With PBE, we obtain for the (10-10) facet of trigonal ScAl3O6 (scandium aluminum oxide) (P-3m1) (10.9-Å-thick slab) an average nearest-neighbor distance ⟨dNN⟩ of 1.879 Å, a film thickness t from the outermost nuclear positions of 10.50 Å and a closest atom–atom distance of 1.760 Å.
Calculations on a sheet of PbCdI4 (P2/m) (2 layers) with PBE+D3(BJ) yield an average nearest-neighbor distance ⟨dNN⟩ of 3.060 Å, a thickness t measured between outermost atomic centres of 10.62 Å and an average interlayer spacing of 6.910 Å.
With rVV10, we obtain for Va_V^0 in monoclinic VSnTe4 (vanadium tin telluride) (P2/m) (24-atom cell, μi = μi(pure element)) a ΔEf of 1.85 eV.
With PBE, we obtain for the (100) surface of SrPd2As2 (P4/nmm) (4.5 Å film) a surface formation energy of 0.67 J/m².
Calculations on the zircon GdVO4 (110) surface (10.3-Å-thick slab) with CHGNet 0.3.0 (machine-learned potential) yield a surface formation energy of 0.56 J/m².
Calculations on the monoclinic Ru-Ir compound RuIr5 (100) surface (C2/m) (6.6-Å-thick slab) with r2SCAN (remark: doubtful) yield a D(E) averaged from about 0.2 eV below to about 0.2 eV above EF of 1.234 states/eV per atom.
Calculations on the trigonal Te (0001) surface (P3121) (6.0-Å-thick slab) with PBE+D3(BJ) yield a surface formation energy of 0.38 J/m².
Calculations on a (0001) thin film of Ni (~8 Å thick, outermost Ni replaced by Fe) with LDA yield an average nearest-neighbor distance ⟨dNN⟩ of 2.415 Å, a thickness t measured between outermost atomic centres of 5.966 Å and a distance from a substituted site to the nearest host atom in the film of 2.415 Å.
Calculations on a (001) film of Pt2GeSi (about 11 Å thick (on the ordered crystal's own axes)) with vdW-DF-C09 yield a WF of 4.69 eV.
Calculations on the trigonal InAl2BP4 (11-20) surface (P3m1) (9.4-Å-thick slab) with MS2 (remark: doubtful: it includes the strain energy of another functional's geometry) yield a surface formation energy of 0.38 J/m².
With r2SCAN+rVV10, we obtain for the (001) surface of Mo (Im-3m) (7.8 Å film) a D(E) averaged from about 0.2 eV below to about 0.2 eV above EF of 1.309 states/eV per atom.
Calculations on the (100) surface of matlockite-type BaFCl (P4/nmm) (11.1 Å film) with LDA yield an electron affinity χ of 1.45 eV.